Chlorine substituting for carbon next to phosphorus substituting for carbon (Cl<sub>C</sub>–P<sub>C</sub>) in 4H-carborundum (4H polytype, charge -1, spin 1/2, on the hexagonal site of C and the quasi-cubic site of C, about C1 symmetry, nucleus: Cl with 2 Si at 2.13 to 2.38 Å, part of the defect, 2.38 Å from the atom with the most spin) was studied in DD-PBE0 on HSE06 geometries (remark: probably depends on the cell's size), where its quadrupole coupling eQVzz/h of ³⁵Cl equals -22.1 MHz and its net spin on the atom (in its Voronoi cell) equals 0.021 electrons.